CoBaGe in Cmme, #67 by r²SCAN+rVV10 -> density of electronic states at ε_F 0.49 per eV per atom
Zn2Cu3Si in P6_3/mmc, #194 by DFT (r2SCAN) -> intensity reflection coefficient at 450 nm 69 %, intensity reflection coefficient at 550 nm 67 %, intensity reflection coefficient at 633 nm 66 %, intensity reflection coefficient at 650 nm 65 %
C12H13O9Rb in P-1, #2 by r²SCAN+rVV10 -> elastic modulus c24 3.1 GPa, elastic modulus c25 -1.8 GPa, elastic modulus c26 -15.2 GPa, elastic modulus c34 -1.5 GPa, elastic modulus c35 2.4 GPa, elastic modulus c36 -1.3 GPa
Pd2MnSc in Fm-3m, #225 by DFT (r2SCAN) -> optical dielectric constant (real part, 633 nm) -1.2, imaginary permittivity ε″ at 633 nm 5.1